Computed values

* Bi3 S1 Sc1 Se4 Te1 (space group Cm, #8): LAK (remark: doubtful: it includes the strain energy of another functional's geometry) mixing energy relative to Bi$_4$Se$_4$TeS and Sc$_4$Se$_4$TeS in the C2/m structure -3.287 meV per atom
* Bi2 S1 Sc2 Se4 Te1 (space group C2/m, #12): DFT (LDA) (remark: doubtful: it includes the strain energy of another functional's geometry) mixing energy relative to Bi$_4$Se$_4$TeS and Sc$_4$Se$_4$TeS in the C2/m structure 28.45 meV per atom